First-principles data

intermetallic Ti15W17 (space group Fm-3m, cubic), (110) face / r2SCAN meta-GGA / surface energy γ 2.62 J m⁻²
InTi2OTe2 (space group P4/mmm, tetragonal) / r2SCAN meta-GGA / heat of formation -1.33 eV per atom